{"compound": "half-Heusler YNiBi", "system": "+2% equibiaxial strain in (001), other strain components zero", "method": "HSEsol", "calculated band gap [eV]": 0.22}
{"compound": "K₄HF₃", "space_group": "Pm3̄m, No. 221", "method": "HSE", "calculated lowest direct bandgap [eV]": 6.164}
{"compound": "pseudocubic CdIn₂Se₄", "experimental value": "band gap 1.51 eV (α, 300 K, indirect, absorption)", "method": "B3LYP", "calculated band gap [eV]": 1.87}
{"compound": "Re₂S₂TeSe", "space_group": "Imm2, No. 44", "method": "r²SCAN", "formation energy from the elements [eV per atom]": -0.49}